We ran r²SCAN+rVV10 on the reaction O-H* + Hf(MeCp)2Me(OMe) → O-Hf(MeCp)2(OMe)* + CH4 (Hf(MeCp)2Me(OMe) = methoxo(methyl)bis(methylcyclopentadienyl)hafnium) at a full inhibitor layer of (dimethylamino)trimethylsilane (bound by SiMe3(NMe2) + H* → SiC3H9* + C2H7N; 2.8 per nm²), less one molecule per cell, on a-SiO<sub>2</sub> with an OH site density of 4.1 sites/nm² (cell footprint 1.45 nm²) (remark: not checked against measurements; one patch of a glass that a learned potential made; the slab has a lower form) and found that its transition-state energy referenced to the reactants at infinite separation is 0.32 eV, its activation barrier from the adsorbed state is 1.31 eV, its shift of the transition-state energy by the inhibitor, inhibited less uninhibited surface, each at its best site is 1.05 eV, its ΔE<sub>r</sub> for forming the adsorbed products from the non-interacting reactants is -1.89 eV and its ΔE<sub>rxn</sub> (separated reactants → separated products) is -1.76 eV.

When the reaction HfCp(NMe2)3 → Hf(C5H5)(NMe2)2* + NMe2* (HfCp(NMe2)3 = (cyclopentadienyl)tris(dimethylamido)hafnium) at a full inhibitor layer of hexanethiol (bound by HexSH → C6H13S* + ½ H2; 5.7 per nm²), less one molecule per cell, on clean Ru(0001) surface (cell footprint 1.57 nm²) is calculated with optB88-vdW//r²SCAN+rVV10 (remark: not checked against measurements; a structure isn't fully relaxed; from a constrained structure, not a true saddle; the inhibitors move aside, over an unknown barrier), the transition-state energy referenced to the reactants at infinite separation is 4.69 eV, the activation barrier from the adsorbed state is 5.68 eV and the shift of the transition-state energy by the inhibitor, inhibited less uninhibited surface, each at its best site is 6.40 eV.

When the reaction Mo(CO)6 → MoC6O6(NH2)* (in which the surface's Si-N bond parts, with what it took from the surface in brackets) at a full inhibitor layer of acetylacetone (enol) (bound by Hacac + NH2* → C5H7O2* + NH3; 3.4 per nm²) on NH<sub>2</sub>/NH-terminated amorphous Si<sub>3</sub>N<sub>4</sub> (4.3 NH<sub>2</sub>/nm², 4.3 NH/nm²) (cell footprint 1.16 nm²) is calculated with rev-vdW-DF2//r²SCAN+rVV10 (remark: not checked against measurements; from a constrained structure, not a true saddle; its edge-sharing tetrahedra may be unusually reactive; one patch of a glass that a learned potential made; the slab has a lower form), the transition-state energy referenced to the reactants at infinite separation is 4.03 eV, the activation barrier from the adsorbed state is 4.45 eV and the shift of the transition-state energy by the inhibitor, inhibited less uninhibited surface, each at its best site is 2.99 eV.